Calculated properties

| compound | space group | system | functional | remark | result |
|---|---|---|---|---|---|
| YAl2B5N8 | P3m1 | - | HSE06+D3(BJ) | - | heat of formation -0.3 eV atom⁻¹ |
| SrFeCr2O8 | P-3m1 | +2% uniaxial strain along [11-20] | DFT (PBEsol) | - | calculated band gap E_g 0.0 eV |
| RaMnTeO6 | P312 | at 6 GPa | BEEF-vdW | - | average volume per atom 15 A^3/atom |
| Sc4PtAg3 | P4/mmm | - | PET-OMAD-S (machine-learned potential) | - | heat of formation -0.5 eV atom⁻¹ |
| langasite-type Ca3Al3Si2NbO14 | - | - | MACE-MPA-0 (machine-learned potential) | - | bulk modulus B 101 GPa |
| Pt4Ni5 | I4/mmm | -0.8% biaxial strain in the (001) plane | SevenNet-l3i5 (machine-learned potential) | - | strain-induced change in total energy 1.248 meV/atom; mean in-plane stress (negative in compression) -1.937 GPa |
| C6H10O3 | P32 | at 2 GPa | r²SCAN+D3(BJ) | without LO-TO splitting | ω_max(Γ) 3392 cm^-1 |
| TlTaO4 | P2/c | - | SevenNet-l3i5+D3(BJ) (machine-learned potential) | - | heat of formation -2.0 eV atom⁻¹ |
| Cd4Pd2GaAl | P-6m2 | -2.4% biaxial strain in the (0001) plane | DFT (r2SCAN) | - | out-of-plane strain ε_⊥ for the (0001) orientation 1.897 % |
| Mn5Fe | Amm2 | - | DFT (r2SCAN) | doubtful: the average over energy may be far from the value at the Fermi level itself, and can even change the other way | D(E) averaged from about 0.2 eV below to about 0.2 eV above E_F 1.194 states/eV per atom |
| InNbS3 | P21/m | - | MS0 | doubtful: it includes the strain energy of another functional's geometry | heat of formation -0.7 eV atom⁻¹ |
| In4AlP4Sb | Imm2 | - | GFN1-xTB (tight binding) | - | average volume per atom 26 A^3/atom |